B3 Mo1 (R-3m) | DFT (r2SCAN) | average on-site force constant of Mo: 360 N/m | average on-site force constant of B: 300 N/m